formula & space group & system & functional & remark & result \\
\hline
TaN & P6_3/mmc & - & rev-vdW-DF2 & doubtful & ⟨vF⟩ 4.109 10⁵ m/s \\
B2 MgAg & Pm-3m & - & DFT-PBE & doubtful & ⟨vF⟩ 12.61 10⁵ m/s \\
LaSn3 & Pm-3m & on the lattice of LaPb3 & DFT-PBE & doubtful & ⟨vF⟩ 5.289 10⁵ m/s \\
Nb & Fm-3m & - & WC & - & ⟨vF⟩ 4.945 10⁵ m/s \\
ZrTe & Fm-3m & - & optB86b-vdW & doubtful & ⟨vF⟩ 5.340 10⁵ m/s \\
NiAs-type MoN & - & - & DFT (LDA) & doubtful & ⟨vF⟩ 3.824 10⁵ m/s; polycrystalline Young's modulus (Hill) 372.5 GPa; single-crystal elastic constant C11 609.5 GPa; single-crystal elastic constant C13 268.4 GPa; single-crystal elastic constant C33 636.8 GPa; Poisson's ratio (Voigt–Reuss–Hill average) 0.340 \\
L12 LuAl3 & - & - & PBE+D4 & - & ⟨vF⟩ 7.074 10⁵ m/s \\
PdSb & F-43m & - & DFT-PBEsol & doubtful & ⟨vF⟩ 8.218 10⁵ m/s \\